Computed values

interstitial O in a-InGaZnO$_4$ at a reduced density of 5.24 g/cm³, at a site where it rests at charge 0 as a peroxide ion, with O bonded to In at 2.15 Å, In at 2.43 Å, and O bonded to In at 2.15 Å, In at 2.23 Å; hybrid DFT (HSE06) (remark: a learned potential made the glass; not checked against measurements, and a related check on crystals missed; the RPA puts such levels lower in energy; one site in one model; includes a lasting rearrangement of the glass); (2-/0) defect level below the bottom of the conduction band 1.11 eV